{"formula": "CrO7V2", "sg": "I-4m2", "case": "double counting: following, bands: pbesol, kelvin: 600", "xc": "PBEsol+DMFT at 600 K", "magnetic ions' share of the states at the poorer edge of the gap by DMFT, taken as 0 if there is no gap or a wide band sets it [%]": 0.00}
{"formula": "Fe5GeSi4", "sg": "R-3m", "case": "double counting: fixed, bands: pbesol, kelvin: 600", "xc": "PBEsol+DMFT at 600 K with a fixed double counting", "magnetic ions' share of the states at the poorer edge of the gap by DMFT, taken as 0 if there is no gap or a wide band sets it [%]": 0.00}